Q: What does DD-RSH-CAM give for a Cr_Ta center in orthorhombic Ta3N5 (Wyckoff position 8f, coordinated by 6 N at 2.09 Å on average) (remark: a charge may not be stable; this method missed its lab check on levels)?
A: The E_ZPL (electron capture, initial charge -1) is 1.70 eV, the reorganization energy for electron capture by the q = -1 defect is 0.79 eV, the average phonon energy for electron capture in charge state -1 is 76 meV, the lower-bound estimate of the Huang–Rhys parameter S for electron trapping in charge state -1 is 10.4, the classical ΔEb for nonradiative electron capture at charge -1 is 0.26 eV and the vertical emission energy for radiative electron capture by the -1 state is 0.91 eV.

Q: What does harmonic transition-state theory on RPBE//rev-vdW-DF2 give for AlHI(ads) → AlH(ads) + I(ads) on CoAl(110) with mixed Al/Co termination?
A: The log10 of the forward rate constant in s⁻¹ at 200 °C is 3.7, the log10 of the forward rate constant in s⁻¹ at 300 °C is 5.2, the log10 of the forward rate constant in s⁻¹ at 400 °C is 6.2 and the lg(k_rev/s⁻¹) at 300 °C, site-normalised, unit coverages is 6.9.

Q: What does LAK + Boltzmann transport with a constant mean free path give for IrTe2 (No. 12) (r²SCAN geometry, b < c < a setting) (remark: the same calculation in r2SCAN missed its lab check; so anisotropic that a polycrystal's value can lie far from the mean)?
A: The Hall carrier concentration nH at 295 K (from the magnitude of the mean RH) is 2.44 ×10²² cm⁻³ and the Hall mobility per nm of mean free path at 295 K is 0.442 cm²/Vs.

Task: estimate the ωB97M-V//ωB97X-D3(BJ) result for the gas-phase protolysis Ir(acac)3 + HCl → Ir(acac)2Cl + Hacac (Hacac: acetylacetone (enol), acac: acetylacetonate) (remark: this method missed its lab check on activation energies).
Answer: activation enthalpy ΔH‡ at 298 K for the singlet pathway from isolated reactants 108.5 kJ/mol

Task: estimate the ωB97M-V/SMD//B3LYP-D4 result for the aqueous cleavage of the Ge-O bond of Ge(OH)3-OSi(OH)3 (a cluster model of SiGe's oxide) by HF with H3O⁺ (3 further explicit waters, etchant at 1 mol/L, its parts already together, associative path) (remark: this method missed its lab check).
Answer: ΔEel(separated reactants → reactant complex) -57.6 kJ/mol, electronic energy of TS1 (Ge–F bond formation and H transfer) relative to the separated reactants -45.8 kJ/mol, electronic energy of the first intermediate (adduct) relative to the separated reactants -69.6 kJ/mol, electronic energy of the second transition state (hydrogen transfer) with respect to the isolated reactants -66.2 kJ/mol, relative electronic energy of the second intermediate (adduct, separated reactants set to zero) -72.9 kJ/mol and E_elec(TS3, Ge–O cleavage) − ΣE_elec(isolated reactants) -61.9 kJ/mol

Task: estimate the LAK on r2SCAN geometries result for an O atom (neighbours Zn at 1.87 Å (which has 4 O), Zn at 1.93 Å (5 O), Ga at 1.95 Å (5 O); 2.6 Å from the defect) at interstitial H (charge -1; as H on metal; nearest metals Ga at 1.8 Å, In at 1.9 Å, Ga at 2.7 Å, Zn at 3.0 Å and In at 3.1 Å) in InGaZnO4 in the amorphous phase (remark: such values missed their lab check; a learned potential made the glass; usually not the lowest form at this charge).
Answer: ¹⁷O quadrupole coupling constant (C_Q) 1.43 MHz and ηQ 0.77

Task: estimate the transition-state theory on r2SCAN+rVV10 result for Mo(CO)6 adsorbed on OH- and NH-terminated β-Si3N4(0001) (6.0 OH/nm², 6.0 NH/nm²) (in-plane cell area 1.50 nm², pressure of the gas 10 Pa) (remark: not checked against measurements; the slab has a lower form).
Answer: log10 of the equilibrium fractional coverage of the molecular (non-dissociated) precursor state at 250 °C, ignoring its reactions -7.8

Task: estimate the r2SCAN-D4//ωB97X-D3(BJ) result for the gas-phase dissociative ionization e⁻ + InBr3(PMe3) → InBr2(PMe3) + Br⁺ + 2 e⁻ (remark: not checked against measurements).
Answer: thermochemical threshold Eth(0 K) 15.28 eV